First-principles data

We ran r2SCAN on interstitial H in the near-interface region of the Al2O3/In-terminated InP(001) system (9.1 Å into the InP from interface 1, the upper cation-terminated (001) face of InP against Al2O3, bonded to 1 P at charge +1, bonded to 1 In at charge -1) (remark: one site in one model; shallow levels aren't counted; its depth differs with its charge) and found that its energetically favoured charge state with EF at the top of the InP valence band is 1 e and its charge state with the lowest formation energy for EF at the CBM of InP is -1 e.